At the rev-vdW-DF2//r2SCAN+rVV10 level, bis(ethylcyclopentadienyl)ruthenium adsorbed on a full inhibitor layer of methanethiol (bound by MeSH → CH3S* + ½ H2; 6.3 per nm²), less one molecule per cell, on clean Ru(0001) surface (A = 1.57 nm² per cell) (remark: not checked against measurements) shows an E$_{ads}$ of the molecule (negative = bound) of -0.67 eV.

According to r2SCAN on r2SCAN+rVV10 geometries, the reaction Al-N + H2O → Al-OH + H-N of one molecule with one Al-N bond in amorphous phase of Al$_{3}$O$_{3}$N (at a 1.82 Å scissile bond chosen as representative, where the attacked aluminum has 2 O and 2 N ligands and the leaving nitrogen binds 4 Al, its other bonds at 106°, 115° and 127° to this one) (remark: the same calculation in r2SCAN+rVV10 missed its lab check on reaction energies; a learned potential made the glass; other bonds change too; the search is unsure in glasses with a metal; the attacked bond doesn't fully break) has a reaction energy relative to the gas-phase molecule and the pristine glass (negative = exothermic) of 0.25 eV.